Calculated properties

At the Boltzmann equation in PET-MAD, on a structure that the potential relaxed and DFT didn't level, AcO₄Ta (space group P2₁/c, no. 14) (temperature: 300) shows a mean lattice thermal conductivity at 300 K by the Boltzmann equation in a learned potential of 2.50 W/(m K), a lattice thermal conductivity in its best direction at 300 K by the Boltzmann equation in a learned potential of 3.34 W/(m K), a lattice thermal conductivity in its worst direction at 300 K by the Boltzmann equation in a learned potential of 1.82 W/(m K), a ratio of the best direction's lattice thermal conductivity to the worst's at 300 K by the Boltzmann equation in a learned potential of 1.83, a mean lattice thermal conductivity with one isotope of each element at 300 K by the Boltzmann equation in a learned potential of 2.50 W/(m K) and a mean width of the phonons, as a share of their frequency, at 300 K by the Boltzmann equation in a learned potential of 3.02 %.
At the Boltzmann equation in PET-MAD, on a structure that the potential relaxed and DFT didn't level, Li4MoO5 (space group P21/c) (temperature: 300) shows a mean lattice thermal conductivity at 300 K by the Boltzmann equation in a learned potential of 2.55 W/(m K), a lattice thermal conductivity in its best direction at 300 K by the Boltzmann equation in a learned potential of 3.01 W/(m K), a lattice thermal conductivity in its worst direction at 300 K by the Boltzmann equation in a learned potential of 2.02 W/(m K), a ratio of the best direction's lattice thermal conductivity to the worst's at 300 K by the Boltzmann equation in a learned potential of 1.49, a mean lattice thermal conductivity with one isotope of each element at 300 K by the Boltzmann equation in a learned potential of 2.57 W/(m K) and a mean width of the phonons, as a share of their frequency, at 300 K by the Boltzmann equation in a learned potential of 5.41 %.